Computed values

Sr3As2(0001) [P-3m1, trigonal], 6.7 Å film; PBEsol; ionization energy 3.04 eV
Ga2AlB2As5(010) [Cm, monoclinic], 7.4 Å film; LDA; ionization energy 5.37 eV
Cs3F2Cl [P-3m1], (10-10) surface, 3.8 Å film; PBEsol; ionization energy 4.90 eV
Pb3SnSe3Te(110) [P4mm, tetragonal], 15.7 Å film; PBEsol; ionization energy 4.09 eV
Pb3Se2Te [P2/m], (110) surface, 11.4 Å film; PBEsol; ionization energy 4.65 eV
GeTe2(001) [C2/c, monoclinic], 20.1 Å film; HSE06 (remark: doubtful: this k-mesh is coarse for a metal); ionization energy 5.69 eV
RbLi2BiCl6(11-20) [R-3, rhombohedral], 13.1 Å film; HISS (remark: doubtful: the cells may differ in a second way, such as a distortion that only some of them made, so their differences needn't come from the stated change); ionization energy 8.07 eV
Pb2CdSTe2 [P-3m1], (11-20) surface, 10.8 Å film; EV93; ionization energy 4.33 eV
Sn2Pt2SSe7 [Cm, monoclinic], 2D form, 1 layer; rVV10 (remark: doubtful); ionization energy 5.74 eV
CaMgP2Se6 [R3, rhombohedral], 2D form, 1 layer; LDA; ionization energy 6.38 eV
MgSn2O3 [Pmmn, orthorhombic], 2D form, 2 layers; rVV10; ionization energy 4.51 eV
KBr2(010) [C2/m, monoclinic], 7.4 Å film; HSE06; ionization energy 6.60 eV
Ca2HfO4(100) [Pbam, orthorhombic], 8.5 Å film; LDA; ionization energy 5.96 eV
CsYSnCl6(11-20) [P312, trigonal], 3.6 Å film; HSE06; ionization energy 7.02 eV
ScI3, 2D form; vdW-DF3-opt1; ionization energy 6.21 eV
α-TeVO4(001), 18.1 Å film; HSE06; ionization energy 6.54 eV
α-SnO, 2D form, 2 layers; r2SCAN+rVV10; ionization energy 4.74 eV; vs measured: SnO (P4/nmm): ionisation energy 4.65 eV (film, p-type, measured in air, photoelectron spectroscopy in air)
SiAs2, neutral Si vacancy (site 2 of 2) in a sheet, 48-atom cell; r2SCAN+rVV10; ionization energy 5.56 eV
Na2CrF4 [P21/c], (010) surface, 18.7 Å film; HSE06; ionization energy 4.28 eV
MgLaNO(100) [Pca21, orthorhombic], 14.2 Å film; HSE06; ionization energy 3.88 eV
Pt3S2Se4, 2D form; HSEsol; ionization energy 6.34 eV
LiTiSi2O6 pyroxene(110), 12.6 Å film; HSE06; ionization energy 5.14 eV
SrGe2As2 [R-3m, rhombohedral], 2D form, 3 layers; HSE06; ionization energy 3.96 eV
La2Ti2O7, slab cut parallel to the (110) plane, about 12 Å thick (on the ordered crystal's own axes); PBEsol; ionization energy 6.12 eV